## missing Mo atom near the interface between an amorphous HfO₂ overlayer and monolayer MoS₂, in monolayer MoS₂, 3.0 Å from interface 1, coordinated by 6 S
HISS results
remark: one site in one model; includes a wider rearrangement of the stack; the carrier is trapped on other atoms nearby; not converged with the cell's size; the same calculation in HSE06 missed its lab check
defect level (+3/+2) above the valence band edge of monolayer MoS₂: 0.74 eV
defect level (+2/+1) above the valence band edge of monolayer MoS₂: 0.83 eV
defect level (+1/0) above the valence band edge of monolayer MoS₂: 1.29 eV
defect level (0/-2) above the valence band edge of monolayer MoS₂: 1.64 eV

## O dangling bond (backed by one Si) near the interface of amorphous SiO₂ on monolayer MoS₂, distance from interface 2 into the amorphous SiO₂: 0.7 Å
TASK results
remark: one site in one model; includes a wider rearrangement of the stack; the defect moves or rebonds away from this site; the same calculation in HSE06 missed its lab check
defect level (+1/-1) above the valence band edge of monolayer MoS₂: 0.30 eV

## O vacancy complexed with NH near the amorphous Al₂O₃/monolayer MoS₂ interface, distance from interface 1 into the amorphous Al₂O₃: 1.5 Å
r2SCAN+rVV10 results
remark: one site in one model; one charge is only metastable; the glass itself may hold the carrier; the same calculation in HSE06 missed its lab check
defect level (+1/0) above the valence band edge of monolayer MoS₂: -0.12 eV